crystal, space group, theory, HSE06 energy gap of a single layer in vacuum [eV]
InAsSe, Pnma, "the single-layer tool (HSE06, on r2SCAN+rVV10's structure)", 1.86